Calculated properties

O6ReRu in R-3 | r²SCAN | shear elastic modulus 85 GPa | Young's modulus E 154 GPa
CaMn7O12 in Im-3 | r²SCAN | density 5.14 g/cc | energy relative to competing phases -10 meV atom⁻¹ | crystal binding energy relative to isolated atoms 5.17 eV atom⁻¹ | D(EF) 0.13 per eV per atom
Cu3Ir4Os in P-6m2 | r²SCAN | formation energy per atom 0.05 eV atom⁻¹
Mo3O(P2O7)2 in Pmmn | r²SCAN+U | net spin moment 0.00 μB/atom
Li5CuO4 in C2/m | HSE06 | calculated minimum direct band gap 3.04 eV
TlBiPo2 in P63/mmc | r²SCAN+rVV10 | shear elastic modulus 15 GPa | Young's modulus E 40 GPa
RbBiF6 in R-3 | r²SCAN | density 3.23 g/cc | crystal binding energy relative to isolated atoms 3.40 eV atom⁻¹
CdCr2O7 in Pnnm, NM calculation | r²SCAN+U | density 2.76 g/cc
Ca2N5PW in Ima2 | G0W0 with the Wannier-Mott model (from r²SCAN) | lowest zero-momentum exciton energy EX (G0W0/BSE) 1.71 eV
CdCs2GeTe4 in I-42m | r²SCAN | density 5.06 g/cc | energy relative to competing phases 3 meV atom⁻¹ | crystal binding energy relative to isolated atoms 2.68 eV atom⁻¹
In3Pd5Tm in P3m1 | PBE | density 10.57 g/cc | D(EF) 0.46 per eV per atom
GaLu3O6 in P2_1/c | PBE | density 9.33 g/cc | energy relative to competing phases 102 meV atom⁻¹ | crystal binding energy relative to isolated atoms 6.39 eV atom⁻¹
Ba4F2Fe4O9 in P2 | r²SCAN | average volume per atom 14.3 Å^3/atom
Cu5LiSi2 in P4/mmm | r²SCAN | average volume per atom 11.6 Å^3/atom
AuCsMgSe2 in Cmme | HSEsol | calculated minimum direct band gap 2.90 eV | density 5.84 g/cc | energy relative to competing phases -18 meV atom⁻¹
CuNaS2Zn in P2_1/m | HSEsol | net spin moment 0.00 μB/atom
RhNbO4 in C2/m | HSE06 | calculated E_gap 2.23 eV
CsF4V in P4/mmm | r²SCAN+U | density 4.23 g/cc | energy relative to competing phases 6 meV atom⁻¹
Cl8Li6V in Fm-3m | PBE | largest local moment 2.42 Bohr magnetons | μ_0M_s 0.00 T | energy change from FM to the most stable non-FM ordering -1 meV per magnetic atom
Au3K3P2 in R-3m | r²SCAN | high-frequency dielectric constant ε∞ (r2SCAN) 7.90
NaMgPt2Zn4 in P4/mmm | r²SCAN | average volume per atom 15.0 Å^3/atom
CrCsTe2 in P6_3/mmc | r²SCAN | average volume per atom 32.9 Å^3/atom
As2KRh2 in I4/mmm | r²SCAN | density 6.11 g/cc | energy relative to competing phases -123 meV atom⁻¹ | crystal binding energy relative to isolated atoms 4.20 eV atom⁻¹ | D(EF) 0.29 per eV per atom
O7PVZr in R3 | r²SCAN+U | density 2.71 g/cc | energy relative to competing phases -3 meV atom⁻¹